Simulation summary

According to PET-OMat-S (machine-learned potential), a neutral Al antisite on the Ir site in orthorhombic IrCuAl2 (space group Cmme) (pure-element reservoirs, 32-atom supercell) has a formation energy E_f of 3.6 eV.
According to DFT-r2SCAN, SrAuP (space group Pmmm) has a density of states within about 0.4 eV of the Fermi energy of 0.221 states/eV per atom.
According to HISS, a neutral Zn vacancy in hexagonal Mg7Zn (space group P-6m2) (supercell of 48 atoms) (remark: doubtful) has a density of states within about 0.4 eV of the Fermi energy of 0.272 states/eV per atom.
According to rev-vdW-DF2, a neutral W antisite on the Nb site in orthorhombic NbWRuCo5 (space group Pmm2) (supercell of 32 atoms) has a density of states within about 0.4 eV of the Fermi energy of 0.947 states/eV per atom.
According to DFT (LDA), the (110) surface plane of triclinic LiC2HO2 (space group P-1) (8.9 Å thin film) has a computed band-gap energy of 2.8 eV.
According to DFT (LDA), a Cd-on-Cu substitution in orthorhombic CuInHfSe4 (space group Imma) (1 in every 4 substituted) has a computed HOMO-LUMO energy gap ΔE_HL of 0.000 eV.
According to PBEsol+D3(BJ), a Tl-on-Hg substitution in hexagonal Hg3AsS4Br (space group P6_3mc) (1 in every 12 substituted) (remark: doubtful: it includes the strain energy of another functional's geometry) has a substitution energy of 0.4 eV.
According to PET-MAD-S 1.6 (machine-learned potential), a neutral Si vacancy (site 5 of 8) in rhombohedral SiGe (space group R3m) (48-atom supercell, Si-rich conditions) has a formation energy E_f of 3.1 eV.
At the r2SCAN+D3(BJ) level, a P-on-S substitution in orthorhombic MoSTe (space group Pnma) (1 in every 8 substituted) (remark: doubtful: the moment doesn't fit the electron count, so bands are partly filled on this k-mesh) shows a computed widest gap in the density of states around E_F of 0.317 eV and a computed HOMO-LUMO energy gap ΔE_HL of 0.000 eV.
According to DFT-r2SCAN, a neutral Al vacancy in trigonal Zr3NiAuCuAl3 (space group P3) (supercell of 27 atoms) has an average outward relaxation of the first-neighbor shell around the defect of 0.000 Å and a maximum change in position of a host atom of 0.071 Å.
At the DFT-r2SCAN level, the (001) surface plane of monoclinic Pt5Ni4 (space group C2/m) (15.1 Å thin film) shows a surface energy of 2.1 J m-2.
At the SG4 level, the (100) surface plane of tetragonal Sc2Zn2Al (space group P4/mbm) (10.1 Å thin film) (remark: doubtful: it includes the strain energy of another functional's geometry) shows a surface energy of 1.6 J m-2.
At the MS2 level, triclinic Ra2IBr7 (space group P1) (remark: doubtful: it includes the strain energy of another functional's geometry) shows a mixing energy relative to RaI4 and RaBr4 in the P-1 structure of -33.32 meV/atom.
According to r2SCAN+SOC, the neutral H interstitial in rhombohedral Y8PtSe3S4 (space group R-3m) (supercell of 32 atoms) has a density of states within about 0.4 eV of the Fermi energy of 0.401 states/eV per atom.
According to DFT-r2SCAN, a Ga-on-Au substitution in tetragonal Mg2PdAu4Zn (space group P4/mmm) (1 in every 16 substituted) has a unit cell dimension a of 4.145 Å, a c of 7.661 Å, an avg. dopant–NN distance (12 neighbors) of 2.843 Å and a relative change in volume per atom of -0.277 %.
According to DFT-r2SCAN, monoclinic Mn2VS4 (space group C2/m) (remark: doubtful) has an atomic volume of 18 Å3/atom.